Simulation summary

We ran HISS on interstitial O atom in the vicinity of the a-HfO2/a-InGaZn4O7 interface (0.3 Å into amorphous HfO2 from interface 2, bonded to 1 O at charge +2 and to 1 Hf + 1 In + 1 Zn at charge -2) (remark: one site in one model; includes a wider rearrangement of the stack; the defect moves or rebonds away from this site; not converged with the cell's size; the same calculation in HSE06 missed its lab check) and found that its (0/-2) charge transition level above the a-InGaZn4O7 VBM is 2.52 eV.